DFT results

Task: estimate the HSE result for monoclinic Na3SnAs3 (Cm).
Answer: calculated energy band gap 0.0 eV